r2SCAN predicts that BaPt2P3 (space group P21/c) has a shear modulus μ of 35.6 GPa, an E of 94.9 GPa, a transverse contraction ratio of 0.33, a mass density of 7.58 g/cm³, an incompressibility K of 89.1 GPa and an AU of 6.7.
r2SCAN gives Y3Mg3Rh2Ag (space group P-62m) a shear modulus μ of 26.5 GPa, an E of 71.2 GPa, a transverse contraction ratio of 0.35, a mass density of 5.63 g/cm³, an incompressibility K of 77.1 GPa and an AU of 0.34.
r2SCAN+rVV10 gives Cs3RhCl6 (space group C2/m) a shear modulus μ of 5.7 GPa, an E of 15.6 GPa, a transverse contraction ratio of 0.37, a mass density of 3.62 g/cm³, an incompressibility K of 19.8 GPa and an AU of 6.3.
r2SCAN predicts that CoIn8 (space group P-62m) has a shear modulus μ of 17.2 GPa, an E of 46.1 GPa, a transverse contraction ratio of 0.34, a mass density of 7.69 g/cm³, an incompressibility K of 48.0 GPa and an AU of 0.08.
r2SCAN predicts that Ti2Pd2Zn3 (space group C2/m) has a shear modulus μ of 53.3 GPa, an E of 140 GPa, a transverse contraction ratio of 0.32, a mass density of 7.87 g/cm³, an incompressibility K of 125 GPa and an AU of 1.0.
r2SCAN gives Y2RhIrGe2 (space group Pmc21) a shear modulus μ of 66.5 GPa, an E of 171 GPa, a transverse contraction ratio of 0.29, a mass density of 9.16 g/cm³, an incompressibility K of 135 GPa and an AU of 0.36.
r2SCAN predicts that K2Mo4O13 (space group P-1) has a shear modulus μ of 14.2 GPa, an E of 36.9 GPa, a transverse contraction ratio of 0.29, a mass density of 3.91 g/cm³, an incompressibility K of 27.9 GPa and an AU of 1.4.
r2SCAN gives Rh7Sn3 (space group C2/m) a shear modulus μ of 83.6 GPa, an E of 221 GPa, a transverse contraction ratio of 0.32, a mass density of 11.6 g/cm³, an incompressibility K of 209 GPa and an AU of 0.50.
r2SCAN gives Rb2Ti6O13 (rubidium hexatitanate) (space group C2/m) a shear modulus μ of 61.0 GPa, an E of 158 GPa, a transverse contraction ratio of 0.30, a mass density of 4.05 g/cm³, an incompressibility K of 125 GPa and an AU of 0.57.
r2SCAN gives Y6Ge2PS3 (space group C2/m) a shear modulus μ of 56.2 GPa, an E of 137 GPa, a transverse contraction ratio of 0.22, a mass density of 4.82 g/cm³, an incompressibility K of 81.3 GPa and an AU of 0.39.
r2SCAN predicts that LaAu4Zn6 (space group P-6m2) has a shear modulus μ of 19.9 GPa, an E of 56.2 GPa, a transverse contraction ratio of 0.41, a mass density of 11.1 g/cm³, an incompressibility K of 105 GPa and an AU of 0.65.
r2SCAN predicts that Sc4IrZnGa2 (space group R-3m) has a shear modulus μ of 50.6 GPa, an E of 130 GPa, a transverse contraction ratio of 0.29, a mass density of 6.65 g/cm³, an incompressibility K of 101 GPa and an AU of 1.6.
r2SCAN+rVV10 gives Cs2GeS4 (space group C2/m) a shear modulus μ of 9.2 GPa, an E of 23.7 GPa, a transverse contraction ratio of 0.29, a mass density of 3.49 g/cm³, an incompressibility K of 18.1 GPa and an AU of 0.87. As measured, Cs2GeS4 (monoclinic) has a density of 3.45 g/cm³ (calculated from lattice parameters, X-ray).
r2SCAN predicts that Ba2Cu2US5 (space group C2/m) has a shear modulus μ of 31.0 GPa, an E of 78.3 GPa, a transverse contraction ratio of 0.26, a mass density of 5.66 g/cm³, an incompressibility K of 55.1 GPa and an AU of 0.44.
r2SCAN predicts that Sr2Mg5Zn12 (space group R-3m) has a shear modulus μ of 32.9 GPa, an E of 81.1 GPa, a transverse contraction ratio of 0.23, a mass density of 5.05 g/cm³, an incompressibility K of 50.3 GPa and an AU of 0.19.
r2SCAN gives TiTaSi (space group Fddd) a shear modulus μ of 127 GPa, an E of 311 GPa, a transverse contraction ratio of 0.23, a mass density of 9.02 g/cm³, an incompressibility K of 190 GPa and an AU of 0.07.
r2SCAN gives Bi4V2O11 (space group Cm) a shear modulus μ of 29.6 GPa, an E of 74.5 GPa, a transverse contraction ratio of 0.26, a mass density of 7.64 g/cm³, an incompressibility K of 48.7 GPa and an AU of 1.3.
r2SCAN predicts that Y3NiIn2Ga3 (space group P-62m) has a shear modulus μ of 42.5 GPa, an E of 107 GPa, a transverse contraction ratio of 0.26, a mass density of 6.66 g/cm³, an incompressibility K of 74.7 GPa and an AU of 1.2.
r2SCAN gives MoRu3Si2 (space group P4/mmm) a shear modulus μ of 139 GPa, an E of 360 GPa, a transverse contraction ratio of 0.29, a mass density of 9.66 g/cm³, an incompressibility K of 291 GPa and an AU of 0.20.
r2SCAN predicts that K4SrU3O12 (space group Im-3m) has a shear modulus μ of 48.6 GPa, an E of 126 GPa, a transverse contraction ratio of 0.30, a mass density of 5.80 g/cm³, an incompressibility K of 104 GPa and an AU of 1.4.
r2SCAN gives SrCa5Mg4 (space group P4/mmm) a shear modulus μ of 13.6 GPa, an E of 34.0 GPa, a transverse contraction ratio of 0.25, a mass density of 1.83 g/cm³, an incompressibility K of 22.5 GPa and an AU of 1.6.
r2SCAN+rVV10 gives SrCaSb (space group I4/mmm) a shear modulus μ of 28.3 GPa, an E of 67.4 GPa, a transverse contraction ratio of 0.19, a mass density of 4.05 g/cm³, an incompressibility K of 36.3 GPa and an AU of 0.17.
r2SCAN gives Pd5AlSe (space group P4/mmm) a shear modulus μ of 44.8 GPa, an E of 122 GPa, a transverse contraction ratio of 0.36, a mass density of 9.61 g/cm³, an incompressibility K of 149 GPa and an AU of 0.68.
r2SCAN gives Mg2ZrZn3 (space group P4/mmm) a shear modulus μ of 44.9 GPa, an E of 112 GPa, a transverse contraction ratio of 0.24, a mass density of 5.31 g/cm³, an incompressibility K of 72.4 GPa and an AU of 1.6.
r2SCAN gives Ca3Ga3Al (space group C2/m) a shear modulus μ of 30.8 GPa, an E of 75.8 GPa, a transverse contraction ratio of 0.23, a mass density of 3.49 g/cm³, an incompressibility K of 47.0 GPa and an AU of 0.44.
r2SCAN gives Sc3RhGa3Sn2 (space group P-62m) a shear modulus μ of 53.1 GPa, an E of 133 GPa, a transverse contraction ratio of 0.25, a mass density of 6.50 g/cm³, an incompressibility K of 88.8 GPa and an AU of 0.26.
r2SCAN gives CaReO4Cl·2H2O (space group Cmcm) a shear modulus μ of 18.7 GPa, an E of 48.4 GPa, a transverse contraction ratio of 0.29, a mass density of 3.62 g/cm³, an incompressibility K of 37.8 GPa and an AU of 0.22.
r2SCAN+rVV10 gives Sr2LaTe3 (space group P-3m1) a shear modulus μ of 25.3 GPa, an E of 63.7 GPa, a transverse contraction ratio of 0.26, a mass density of 5.42 g/cm³, an incompressibility K of 43.6 GPa and an AU of 1.9.
r2SCAN+U gives Ba2LaCu2CoO7 (space group Pmmm) a shear modulus μ of 60.6 GPa, an E of 156 GPa, a transverse contraction ratio of 0.28, a mass density of 6.55 g/cm³, an incompressibility K of 116 GPa and an AU of 0.39.
r2SCAN+rVV10 gives InSnSe3 (space group P-1) a shear modulus μ of 15.1 GPa, an E of 38.3 GPa, a transverse contraction ratio of 0.27, a mass density of 5.68 g/cm³, an incompressibility K of 23.5 GPa and an AU of 2.0.
r2SCAN predicts that Ti3InGa2 (space group P4/mmm) has a shear modulus μ of 72.7 GPa, an E of 181 GPa, a transverse contraction ratio of 0.25, a mass density of 6.63 g/cm³, an incompressibility K of 119 GPa and an AU of 0.40.
r2SCAN predicts that Sr3Au2Sn2 (space group C2/m) has a shear modulus μ of 21.1 GPa, an E of 54.3 GPa, a transverse contraction ratio of 0.29, a mass density of 6.88 g/cm³, an incompressibility K of 41.6 GPa and an AU of 0.37.